[TASK on r²SCAN geometries] S-doped GaSb (F-43m, 5.5×10²⁰ cm⁻³, 3.12% of Sb sites substituted), periodic dopant array, charge state q = 0, cell fixed to the undoped r2SCAN+rVV10 lattice, no SOC (remark: not checked against measurements; the conduction band edge is ill-defined): shift with doping of the lowest-lying state of the split conduction band minimum (CBM) = -0.388 eV, fraction of conduction-band-edge spectral weight in the lowest of the split levels = 54 %, change in energy on doping of the second-lowest level arising from the conduction band edge splitting = 0.118 eV, spectral weight (split conduction band edge, 2nd-lowest level) = 40 %
[PBE0-D3(BJ)//ωB97X-D3(BJ)] the gas-phase dissociative electron attachment e⁻ + TaO(OH)(OtBu)2 → TaO(OtBu)2⁻ + OH (remark: not checked against measurements): thermochemical onset at 0 K = 4.49 eV
[r²SCAN] added Hf atom in a-Ni55W45, initially placed in the largest voids and relaxed, averaged over sites (remark: not checked against measurements; a learned potential made the glass): insertion energy relative to bulk Hf = -0.38 eV, solution energy at the saddle point of the lowest-barrier hop, relative to bulk Hf = 2.44 eV
[RPBE//rev-vdW-DF2] the reaction Ru(acac)3* → Ru(acac)2* + acac* on Ru(0001) precovered with 13.2 Al per nm², 1.59 nm² cell, acac: acetylacetonate (remark: the surface itself rearranges; the search may have missed a lower arrangement of the layer; DFT didn't follow the whole path; the reactant is unbound in this method, so this means little): ETS − EIS, with the adsorbed reactant as initial state = 0.24 eV
[r²SCAN with half a core hole] a-InGaZnO (In:Ga:Zn = 1:3:2), mean spectrum of 8 random O atoms, melt-quench model no. 8, without defects, 1 eV smearing, energy calibration from the experimental ZnO peak position (remark: such values missed their lab check; a learned potential made the glass): leading-edge position of the O K-edge XAS at σ_abs = 0.25 Mb = 532.50 eV, E_centroid (O K-edge XAS, 528–548 eV) = 539.06 eV, oxygen K-shell absorption peak energy Ep (only peak) = 538.2 eV
[collision-limit rate theory on CCSD(T)//ωB97X-D3(BJ)] gas-phase reaction ScBr2F + HF → ScBrF2 + HBr (remark: the same calculation in ωB97M-V missed its lab check on rates; no saddle was found, and the real rate may be far lower): common logarithm of an upper bound on the second-order rate coefficient in cm³ molecule⁻¹ s⁻¹ at 100 °C in the infinite-pressure limit = -9.3, common logarithm of an upper bound on the second-order rate coefficient in cm³ molecule⁻¹ s⁻¹ at 200 °C in the infinite-pressure limit = -9.3, common logarithm of an upper bound on the second-order rate coefficient in cm³ molecule⁻¹ s⁻¹ at 300 °C in the infinite-pressure limit = -9.2, common logarithm of an upper bound on the second-order rate coefficient in cm³ molecule⁻¹ s⁻¹ at 400 °C in the infinite-pressure limit = -9.2
[RPBE//r²SCAN+rVV10] clean GaSb(110) surface, etch step *GaCl + HCl(g) → *GaCl-Cl + H (on 1 Sb) (HCl splitting its H-Cl bond; once the site has reacted with 1 HCl), 1.58 nm² surface cell (remark: not checked against measurements; other bonds change too; the product isn't quite the equation's): product energy relative to the separated reactants = -0.37 eV
[r²SCAN] Ge:Mg (Fd-3m, [Mg] = 3.4×10²⁰ cm⁻³, 0.781% of Ge sites), non-SOC calculation, ordered array of neutral impurities, host at its undoped r2SCAN lattice constants, conduction band edge defined at L (remark: not checked against measurements): energy shift of the top of the valence band on doping, with the cores of the host atoms lined up = 0.139 eV, spectral weight PKm(k) of the valence band edge state = 82 %, Mg contribution to the valence band maximum = 1.1 %, host-core-aligned shift of the conduction band minimum (CBM) with doping = 0.039 eV, Bloch spectral weight of the CB edge = 95 %, Mg-projected weight of the conduction-band edge = 0.1 %
[r²SCAN] GeTe (R3m), polar rhombohedral structure, [2-1-10] uniaxial tension, remaining stresses fully relaxed (remark: past the first instability in r2SCAN): σ_true at 20% tensile strain = 8.04 GPa, σ_true at 22.5% tensile strain = 7.93 GPa, σ_true at 25% tensile strain = 7.82 GPa, σ_true at 27.5% tensile strain = 7.47 GPa
[HSE06 ΔSCF on r²SCAN+rVV10 geometries] bare β-Si3N4(0001), surface N atom (bonded to 3 Si, and to Ti of the adsorbate; 0.1 Å below the adsorbate-free surface's top heavy atom) beside intact adsorbed Ti(NMe2)4, coverage 0.67 per nm² (remark: its lab check passed, but had no case like this; the surface is metastable, as it has a lower form; at best metastable, as a reacted form is lower): binding energy Eb of the nitrogen 1s level with respect to the vacuum level of the surface without adsorbates (calibrated to one measured line) = 403.36 eV, binding energy offset of the nitrogen 1s photoemission peak from the substrate's own peak = 0.70 eV
[RPBE//r²SCAN+rVV10] H-passivated Ge(111) slab, one H per top Ge atom, with 1.6 HF per square nanometre adsorbed on it, 1.25 nm² surface cell (remark: a rebuilt layer, which a real surface needn't reach; r2SCAN+rVV10 missed its lab check on level shifts): ΔV_vac relative to the unmodified surface, referenced to the bulk-like potential in the slab interior = 0.56 eV
[r²SCAN ΔSCF on r²SCAN+rVV10 geometries] hydroxylated α-Al2O3(0001), with 15.3 bridging OH per nm², surface O atom (bonded to H and 2 Al, and to In of the adsorbate; 0.1 Å above the adsorbate-free surface's top heavy atom) beside the adsorbed product of the step O-H* + O-InMe2* → (O)2InMe* + CH4 (earlier: InMe3 binds at O-H and loses Me as CH4), coverage 0.73 per nm² (remark: its lab check passed, but had no case like this; the product may have lower forms): binding energy Eb of the oxygen 1s level with respect to the vacuum level of the surface without adsorbates (calibrated to one measured line) = 536.45 eV, binding energy offset of the oxygen 1s photoemission peak from the substrate's own peak = 2.21 eV, initial-state component of the O 1s binding energy shift with respect to the substrate line = 1.67 eV, final-state contribution to the O 1s core-level shift relative to the substrate peak = 0.54 eV
[binary-encounter-Bethe (BEB) theory on G0W0 levels//ωB97X-D3(BJ)] gaseous CrS3, name: chromium trisulfide (remark: not checked against measurements; spin-contaminated): total ionisation cross section σ_ion for 10 eV electrons = 0.0462 Å², total ionisation cross section σ_ion for 12 eV electrons = 1.03 Å², total ionisation cross section σ_ion for 15 eV electrons = 3.62 Å², total ionisation cross section σ_ion for 20 eV electrons = 7.04 Å², total ionisation cross section σ_ion for 30 eV electrons = 11.4 Å², total ionisation cross section σ_ion for 50 eV electrons = 14.5 Å²
[r²SCAN] amorphous Ga-Zn oxide (Ga:Zn = 2:1), O atom (bonded to 1 Ga and 2 Zn; 3.18 Å from the defect) at an O vacancy holding two H (charge +2; as one H on metal and a hydroxyl; the missing O was bonded to 2 Ga and 1 Zn; nearest metals Zn at 1.7 Å, Ga at 1.8 Å, Ga at 3.1 Å, Ga at 3.3 Å and Ga at 3.3 Å) (remark: not checked against measurements; a learned potential made the glass; includes a lasting rearrangement of the glass; without the cell's charged background, about 0.2 eV higher per unit of positive charge; with the core hole its sign may differ): initial-state O 1s binding energy relative to the average for oxygen in the defect-free film = -0.62 eV, initial-state O 1s core-level shift (CLS) from the same atom's binding energy in the pristine structure = 0.02 eV
[r²SCAN] beta-Ga2O3 (C2/m), Li on Ga's site next to a vacancy of O, on the Ga site with 4 O neighbours at a mean 1.84 Å and the O site with 3 Ga neighbours at a mean 1.91 Å, net spin 1 μB at charge +1 and 0 μB at charge 0 (remark: such barriers missed their lab check, and real ones can be far lower): classical barrier to electron trapping by the defect in charge state +1, from configuration-coordinate curves = 0.45 eV
[RPBE] S-for-Co substitution at the Σ5 (310)[001] STGB of fluorite CoSi2, solute coverage of one atom per 0.89 nm² (remark: not checked against measurements; a lower, rearranged form isn't counted): ΔE_seg for the lowest-energy segregation site, bulk CoSi2 substitutional reference (negative = attractive) = -0.33 eV
[B3LYP-D4/C-PCM] second transition state of water-phase Si-C scission in the low-k organosilicate model Si(OH)3-CH3 by OH⁻, 4 further explicit waters, etchant at 1 mol/L, associative path; at this point: Si-C breaks and H transfer: r(Si–C_leaving) = 2.761 Å, imaginary-mode frequency νi (magnitude) = 327 cm-1
[PBE0-D3(BJ)/SMD//B3LYP-D4] reaction HCl + Hf(OH)3(NHHfF3) → HfF3Cl + Hf(OH)3(NH2) in aqueous solution, 1 M undissociated species in pure water, implicit solvent only (remark: checked against only a few measurements): change in Gibbs energy on reaction at 25 °C = -71.5 kJ mol⁻¹
[DD-PBE0 on HSE06 geometries] rutile O2Sn, Tc-for-Sn substitution (Tc_{Sn}), charge +1, spin 1, about C2h symmetry, nucleus: Sn with 6 O at 2.05 to 2.13 Å, 3.2 Å from the atom with the most spin, mean of 2 alike (remark: the isotropic part lacks core polarization): ¹¹⁹Sn isotropic hyperfine parameter = -304 MHz, anisotropic part (A∥ − a)/2 of the ¹¹⁹Sn hyperfine interaction = -7.97 MHz
[rev-vdW-DF2//r²SCAN+rVV10] hydroxylated, reconstructed SrO-terminated (001) surface of tetragonal SrTiO3, with OH bridging two Sr and lattice OH, after adsorbing 1.7 HCl per nm², 1.21 nm² surface cell (remark: a rebuilt layer, which a real surface needn't reach): ΔV_vac relative to the unmodified surface, referenced to the bulk-like potential in the slab interior = 0.94 eV
[r²SCAN] luzonite Ga3AlAs4 (P-43m), interstitial C, an ordered alloy: Bader charge on C for defect charge state q = +1 = -1.44 e, Bader charge on C for defect charge state q = 0 = -1.48 e, Bader charge on C for defect charge state q = -1 = -1.49 e
[r²SCAN on r²SCAN+rVV10 geometries] α-cristobalite SiO2(101) at a surface fluorine coverage of 4.9 nm⁻², surface Si atom (bonded to 3 O, and to N of the adsorbate; 1.8 Å below the adsorbate-free surface's top heavy atom) beside reacted ZrCp(NMe2)3 (split into C9H17FN2Zr (with F from the slab, with no bond to the surface) and C2H6N (on Si)), coverage 0.61 × 10¹⁴ cm⁻² (remark: other products may be lower): ground-state Bader charge of Si = 3.19 e, Bader charge of Si with the core hole (hole charge included) = 3.38 e
[r²SCAN] a-InGaZnO (In:Ga:Zn = 3:1:1), O atom (bonded to 1 In and 2 Ga; 3.96 Å from the defect) at an O vacancy (charge 0; the missing O was bonded to 2 In and 1 Ga; nearest metals In at 1.6 Å, Ga at 1.7 Å, In at 2.2 Å, In at 3.1 Å and Zn at 3.5 Å) (remark: such values missed their lab check; a learned potential made the glass): C_Q(¹⁷O) = 3.46 MHz, EFG asymmetry parameter η = 0.52
[PBEsol] polar Pca2₁ phase of Hf0.5Zr0.5O2 with 3.12 cat.% Sr and compensating vacancies on 1.56% of O sites, ε = +2% (biaxial), (001) film, Zr16Hf15SrO63 SQS supercell, uniform P reversal along the tetragonal-mediated path (remark: not checked against measurements; the tetragonal structure is no minimum here, so the path may pass by others): energy difference between the reversed and initial states at fixed dopant positions = 19.8 meV per formula unit, ferroelectric polarization Ps along c, half of the total reversal 2P_s = 42.3 μC cm⁻²